Computed values

At the SOGGA level, Ni13Ti3 [P-6m2] (remark: doubtful: it includes the strain energy of another functional's geometry) shows an energy of formation of -0.3 eV/atom.
According to SevenNet-l3i5 (machine-learned potential), Ca2CdO3 [C2/m] has an energy of formation of -2.3 eV/atom.
At the MACE-MPA-0 (machine-learned potential) level, LaO8Ta2Y [C2] shows a volume of 13 Å³/atom.
According to PBEsol, GeIrMnZr [F-43m] (remark: doubtful) has a mean electron mass of 1.48 m_e.